Compound & Symmetry & Method & Result \\
\hline
hexagonal CaPt$_6$Ga$_4$ & P$\bar{6}$m2 & r²SCAN & mean Bader charge (Ca) 1.47 e; mean Bader charge (Pt) -0.72 e; mean Bader charge (Ga) 0.72 e \\
tetragonal Y$_2$MnGa$_8$ & P4/mmm & r²SCAN & mean Bader charge (Y) 1.50 e; mean Bader charge (Mn) 0.15 e; mean Bader charge (Ga) -0.39 e \\
tetragonal BaPd$_2$GaSn & P4/nmm & r²SCAN & mean Bader charge (Ba) 1.28 e; mean Bader charge (Pd) -0.81 e; mean Bader charge (Ga) 0.20 e; mean Bader charge (Sn) 0.15 e \\
tetragonal ZrNiIr$_2$ & P4/mmm & r²SCAN & mean Bader charge (Zr) 1.79 e; mean Bader charge (Ni) -0.06 e; mean Bader charge (Ir) -0.87 e \\
monoclinic Ti$_2$CuGe$_2$ & C2/m & r²SCAN & mean Bader charge (Ti) 1.30 e; mean Bader charge (Cu) -0.53 e; mean Bader charge (Ge) -1.03 e \\
MgSe2 & P63/mmc & r²SCAN+rVV10 & mean Bader charge (Mg) 1.67 e; mean Bader charge (Se) -0.83 e \\
orthorhombic CaMg$_{14}$Ga & Amm2 & r²SCAN & mean Bader charge (Ca) 1.17 e; mean Bader charge (Mg) 0.13 e; mean Bader charge (Ga) -2.40 e \\
tetragonal Sr$_2$AgCuSe$_2$F$_2$ & P$\bar{4}$m2 & r²SCAN & mean Bader charge (Ag) 0.19 e; mean Bader charge (Sr) 1.63 e; mean Bader charge (Cu) 0.36 e; mean Bader charge (Se) -1.04 e; mean Bader charge (F) -0.87 e \\
monoclinic Na$_2$ZrSe$_3$ & C2/m & r²SCAN & mean Bader charge (Na) 0.86 e; mean Bader charge (Zr) 2.10 e; mean Bader charge (Se) -1.27 e \\
tetragonal CoPdAl$_2$ & P4/mmm & r²SCAN & mean Bader charge (Co) -2.04 e; mean Bader charge (Pd) -1.70 e; mean Bader charge (Al) 1.87 e \\
doubly ordered perovskite NaYNiWO$_6$ & - & r²SCAN+U & mean Bader charge (Na) 0.89 e; mean Bader charge (Y) 2.26 e; mean Bader charge (Ni) 1.38 e; mean Bader charge (W) 3.16 e; mean Bader charge (O) -1.28 e \\
triclinic Ba$_5$In$_5$O$_{12}$ & P$\bar{1}$ & r²SCAN & mean Bader charge (Ba) 1.54 e; mean Bader charge (In) 1.72 e; mean Bader charge (O) -1.36 e \\
orthorhombic V$_2$Ru$_5$P & Pbam & r²SCAN & mean Bader charge (V) 1.21 e; mean Bader charge (Ru) -0.42 e; mean Bader charge (P) -0.29 e \\
Ti5TaRh4 & P4/mmm & r²SCAN & mean Bader charge (Ti) 1.34 e; mean Bader charge (Ta) -0.79 e; mean Bader charge (Rh) -1.47 e \\
tetragonal In$_2$GaF$_5$ & P4/mmm & r²SCAN & mean Bader charge (In) 0.94 e; mean Bader charge (Ga) 2.18 e; mean Bader charge (F) -0.81 e \\
tetragonal FeRu$_4$Ga$_3$ & I4/mmm & r²SCAN & mean Bader charge (Fe) 0.60 e; mean Bader charge (Ru) -0.54 e; mean Bader charge (Ga) 0.52 e \\
orthorhombic RbZnIF$_2$ & Cmcm & r²SCAN+rVV10 & mean Bader charge (Rb) 0.87 e; mean Bader charge (Zn) 1.32 e; mean Bader charge (I) -0.61 e; mean Bader charge (F) -0.79 e \\
monoclinic LaSnF$_7$ & P2$_1$ & r²SCAN & mean Bader charge (La) 2.44 e; mean Bader charge (Sn) 2.88 e; mean Bader charge (F) -0.76 e \\
orthorhombic CuZn$_3$Ga & Cmcm & r²SCAN & mean Bader charge (Cu) -0.22 e; mean Bader charge (Zn) 0.06 e; mean Bader charge (Ga) 0.03 e \\
monoclinic Li$_3$IrO$_4$ & C2/m & r²SCAN & mean Bader charge (Li) 0.90 e; mean Bader charge (Ir) 1.96 e; mean Bader charge (O) -1.17 e \\
tetragonal Ba$_5$Y$_8$Ni$_4$O$_{21}$ & I4/m & r²SCAN+U & mean Bader charge (Ba) 1.53 e; mean Bader charge (Y) 2.18 e; mean Bader charge (Ni) 1.19 e; mean Bader charge (O) -1.42 e \\
Mg2Ru2Sn & P4/mbm & r²SCAN & mean Bader charge (Mg) 1.57 e; mean Bader charge (Ru) -1.50 e; mean Bader charge (Sn) -0.13 e \\
tetragonal Sc$_5$Ir$_4$Pt & P4/mmm & r²SCAN & mean Bader charge (Sc) 1.64 e; mean Bader charge (Ir) -1.67 e; mean Bader charge (Pt) -1.54 e \\
orthorhombic Y$_4$Ni$_2$C$_5$ & Pmm2 & r²SCAN & mean Bader charge (Y) 1.78 e; mean Bader charge (Ni) -0.29 e; mean Bader charge (C) -1.31 e \\
hexagonal Zr$_3$Se$_4$ & P6$_3$/m & r²SCAN+rVV10 & mean Bader charge (Zr) 1.65 e; mean Bader charge (Se) -1.24 e \\
tetragonal CuMgInF$_6$ & P4$_2$nm & r²SCAN & mean Bader charge (Cu) 0.87 e; mean Bader charge (Mg) 1.80 e; mean Bader charge (In) 2.19 e; mean Bader charge (F) -0.81 e \\
YFe4P2 & P42/mnm & r²SCAN & mean Bader charge (Y) 1.69 e; mean Bader charge (Fe) 0.25 e; mean Bader charge (P) -1.35 e \\
monoclinic Ti$_3$Te$_4$ & C2/m & r²SCAN+rVV10 & mean Bader charge (Ti) 1.35 e; mean Bader charge (Te) -1.01 e \\
InMo6Te6 & C2/m & r²SCAN+rVV10 & mean Bader charge (In) 0.60 e; mean Bader charge (Mo) 0.47 e; mean Bader charge (Te) -0.57 e \\
cubic AgIn$_5$S$_8$ & - & r²SCAN & mean Bader charge (Ag) 0.45 e; mean Bader charge (In) 1.44 e; mean Bader charge (S) -0.96 e \\
tetragonal YZrPd$_2$ & P4/mmm & r²SCAN & mean Bader charge (Y) 1.61 e; mean Bader charge (Zr) 1.64 e; mean Bader charge (Pd) -1.63 e \\
Mg2Rh2AgZn5 & P4/mbm & r²SCAN & mean Bader charge (Mg) 1.57 e; mean Bader charge (Rh) -1.47 e; mean Bader charge (Ag) -0.31 e; mean Bader charge (Zn) 0.02 e \\